Simulation summary

compound	system	theory	remark	result
hydrogen-passivated Si(100)-2×1 surface with one H bonded to each dimer Si atom	reaction Si-H* + AlH3(NMe3) → Si-AlH2(NMe3)* + H2 (ligand exchange on a hydrogen-ended surface), 1.18 nm² supercell	r²SCAN+rVV10	not checked against measurements; includes a rearrangement after desorption	overall ΔE‡ including the desorption step (greatest rise from any state to any that follows it) 1.16 eV
outward B diffusion at the Al-terminated (110) surface of γ-TiAl	indices of the four-atom cell, 1.5 B atoms/nm², from its most stable site up to 2.15 Å deep to that on the surface	rev-vdW-DF2	not checked against measurements	overall barrier height excluding zero-point energy 1.73 eV; barrier zero-point correction ΔZPE -0.04 eV; pre-exponential factor k_0 of the rate coefficient at 300 °C 1e+13 s⁻¹
out-diffusion of boron at the stepped (211) surface of rhodium	B areal density 1.4 nm⁻², from the energetically preferred site 2.15–4.3 Å below the surface to that in the top 2.15 Å	rev-vdW-DF2	not checked against measurements	overall barrier height excluding zero-point energy 1.88 eV; barrier zero-point correction ΔZPE -0.04 eV; pre-exponential factor k_0 of the rate coefficient at 300 °C 1e+13 s⁻¹
non-crystalline HfOF2	ligand transfer F* + SiHCl(CH3)2 → Cl* + SiHF(CH3)2, which hands Cl to a top Hf atom (originally bonded to 6 F), 1.39 nm² surface cell	r²SCAN+rVV10	this method missed its lab check on barriers; a higher saddle may lie on the way; a more strongly bound state lies off this path; one site of one small amorphous model; the barrier may be largely the molecule's release from another site	E_a,overall (largest rise from any state to a later one, incl. desorption) 1.03 eV
(100) facet of HfF4	ligand transfer F* + Al(CH3)3 → CH3* + AlF(CH3)2, which hands CH3 to a top Hf atom (originally bonded to 6 F; already with 2 CH3 in place of as many F), 1.52 nm² surface cell	HSE06-D3(BJ)//r²SCAN+rVV10	r2SCAN+rVV10 missed its lab check on barriers; a higher saddle may lie on the way; a lower path may exist; the barrier may be largely the molecule's release from another site; the ligand ends on another atom; the product has a lower form; the saddle covers only part of the step; the saddle may be that of another motion	E_a,overall (largest rise from any state to a later one, incl. desorption) 2.63 eV
ZnF2(110)	ligand transfer F* + GeCl4 → Cl* + GeFCl3, which hands Cl to a top Zn atom (originally bonded to 5 F), 1.65 nm² cell	RPBE//r²SCAN+rVV10	r2SCAN+rVV10 missed its lab check on barriers; a more strongly bound state lies off this path	E_a,overall (largest rise from any state to a later one, incl. desorption) 0.92 eV
outward diffusion of N at the stepped Mo(321) surface	the most weakly bound atom of an adsorbed layer of 10.8 N atoms/nm² (6 per cell), with the others left on the surface, from its most stable site 2.15 to 4.3 Å deep to that up to 2.15 Å deep	RPBE on rescaled rev-vdW-DF2 geometries	not checked against measurements; a whole plane shifted sideways, so it may depend on the slab's size	overall barrier height excluding zero-point energy 1.22 eV
hydroxylated monoclinic HfO2(-111), with 2.3 terminal OH and 2.3 bridging OH per nm²	reaction O-H* + Cu(dmap)2 → O-Cu(dmap)* + Hdmap (first ligand exchange; dmap = 1-dimethylamino-2-propoxo), 1.31 nm² cell	RPBE//r²SCAN+rVV10	r2SCAN+rVV10 missed its lab check on barriers; the path ends above the lowest product, and the step's own rise may be far lower	E_a,overall incl. desorption (largest energy increase from any state to a later one) 0.90 eV
a-InGaZnO4 with 6.9 OH/nm²	reaction O-Zr(C5H5)(NMe2)2* + H2O → O-Zr(C5H5)(NMe2)(OH)* + HNMe2 (co-reactant's ligand exchange; following O-H* + ZrCp(NMe2)3 → O-Zr(C5H5)(NMe2)2* + HNMe2; the grafted Zr is bonded to two O of the surface), 1.16 nm² surface cell	RPBE//r²SCAN+rVV10	r2SCAN+rVV10 missed its lab check on barriers; a higher saddle may lie on the way; a lower path may exist; one patch of a glass that a learned potential made; the path ends above the lowest product, and the step's own rise may be far lower; the saddle may be that of another motion	E_a,overall incl. desorption (largest energy increase from any state to a later one) 0.56 eV
GaN(0001) with F:Ga(top) = 3:4	ligand transfer F* + Hacac → acac* + HF, which hands acac to a top Ga atom (originally bonded to 3 N and 3 F), 1.40 nm² surface cell	RPBE//r²SCAN+rVV10	r2SCAN+rVV10 missed its lab check on barriers; a higher saddle may lie on the way; a more strongly bound state lies off this path; other bonds change too; the barrier may be largely the molecule's release from another site; the polar slab has an unscreened field	E_a,overall (largest rise from any state to a later one, incl. desorption) 0.70 eV
Cu(111) clean surface	reaction Cl* + SiH3* → SiH3Cl (ligand's removal by a reducing agent's fragment; following SiH3Cl → SiH3* + Cl*; the grafted Si is bonded to three Cu of the surface), 0.88 nm² surface cell	rev-vdW-DF2//r²SCAN+rVV10	not checked against measurements; a higher saddle may lie on the way; a lower path may exist	E_a,overall incl. desorption (largest energy increase from any state to a later one) 0.89 eV
hydroxylated β-Ga2O3 substrate, (010) face, OH site density 5.8 nm^-2 (terminal) and 5.8 nm^-2 (bridging)	reaction O-H* + ZrCp(NMe2)3 → O-Zr(C5H5)(NMe2)2* + HNMe2 (first ligand exchange), 1.37 nm² surface cell	r²SCAN+rVV10	this method missed its lab check on barriers; a barrierless path may exist; a lower path may exist; the path ends above the lowest product, and the step's own rise may be far lower	E_a,overall incl. desorption (largest energy increase from any state to a later one) 0.31 eV